Simulation summary

| compound | space group | system | method | remark | result |
|---|---|---|---|---|---|
| WC (tungsten carbide) | No. 129 | +2.25% (100) biaxial strain | hybrid DFT (HSE06) | - | density of states within about 0.2 eV of the Fermi level 0.369 states/eV per atom; mean Fermi velocity 9.143 10⁵ m/s |
| RuMo₃ | No. 11 | at a pressure of 12 GPa | DFT (LDA) | - | density of states within about 0.2 eV of the Fermi level 0.945 states/eV per atom |
| Co₇Al | No. 225 | - | DFT (r2SCAN) | - | density of states within about 0.2 eV of the Fermi level 0.671 states/eV per atom; spin polarisation near the Fermi level -61.84 %; largest spin moment on one atom 1.874 μB |
| Zr₆CSn | No. 148 | - | DFT (PBEsol) | - | density of states within about 0.2 eV of the Fermi level 0.965 states/eV per atom; shear modulus (Hill average) 48.29 GPa; Young's modulus (Hill average) 126.5 GPa; elastic constant C11 170.7 GPa; elastic constant C12 70.06 GPa; elastic constant C13 80.82 GPa |
| ScTaPt₄Ga₂ | No. 187 | at a pressure of 9 GPa | HSE12s+SOC | - | density of states within about 0.2 eV of the Fermi level 0.324 states/eV per atom |
| GeSiC | No. 46 | at a pressure of 1.5 GPa | DFT (PBEsol) | - | density of states within about 0.2 eV of the Fermi level 0.399 states/eV per atom |
| Hf₅Pb | No. 65 | - | r2SCAN+SOC | - | density of states within about 0.2 eV of the Fermi level 0.767 states/eV per atom |
| Hf₂Zr₂C₃O | No. 166 | at a pressure of 15 GPa | DFT (r2SCAN) | - | density of states within about 0.2 eV of the Fermi level 0.270 states/eV per atom |
| Mg₂Sc₂Pt₃ | No. 166 | - | LAK | - | density of states within about 0.2 eV of the Fermi level 0.519 states/eV per atom |
| NiNb | No. 221 | - | OFR2 | - | density of states within about 0.2 eV of the Fermi level 1.442 states/eV per atom; mean Fermi velocity 3.341 10⁵ m/s |
| LaFe2Ge | P63/mmc | - | r2SCAN+SOC | - | density of states within about 0.2 eV of the Fermi level 0.755 states/eV per atom; largest spin moment on one atom 2.514 μB; largest orbital moment on one atom, in size 0.052 μB |
| NbMoN2 | Pmma | - | DFT (PBEsol) | - | density of states within about 0.2 eV of the Fermi level 0.437 states/eV per atom |
| Pd₃In | No. 221 | +3.6% (110) biaxial strain | rSCAN | - | density of states within about 0.2 eV of the Fermi level 0.730 states/eV per atom; mean Fermi velocity 3.828 10⁵ m/s; energy relative to the unstrained cell 27.79 meV/atom; mean in-plane stress, positive in tension 7.509 GPa |
| SnCd₂S₂Se | No. 107 | -0.75% (110) biaxial strain | DFT (PBEsol) | - | density of states within about 0.2 eV of the Fermi level 0.166 states/eV per atom; energy relative to the unstrained cell 1.275 meV/atom; mean in-plane stress, positive in tension -1.129 GPa |
| gamma′-TaCo₃ | - | ε_[111] = -1.5%, uniaxial | rMS-RPBEl | - | density of states within about 0.2 eV of the Fermi level 0.650 states/eV per atom; mean Fermi velocity 3.065 10⁵ m/s; energy relative to the unstrained cell 4.047 meV/atom; uniaxial stress, positive in tension -7.238 GPa |
| Ru₂FeAl | No. 225 | +1.6% (110) biaxial strain | DFT (PBEsol) | not the ground state | density of states within about 0.2 eV of the Fermi level 0.737 states/eV per atom; mean Fermi velocity 3.096 10⁵ m/s; spin polarisation near the Fermi level 58.61 %; largest spin moment on one atom 2.644 μB; magnetocrystalline anisotropy (positive for an easy axis) 0.008 meV/atom; magnetocrystalline anisotropy per volume (positive for an easy axis) 0.095 MJ/m³ |